Computed values

Calculations on W substituting for Nb (next to 2 Hf, 10 Nb and 2 Ti) in HfTiNb6 (Cmmm) (1 in 24) with GGA-PBEsol yield a substitutional energy of 0.02 eV.